Q: What does r²SCAN+rVV10 give for monoclinic Zn4As2Se (space group #10)?
A: The formation enthalpy is -0.32 eV atom⁻¹.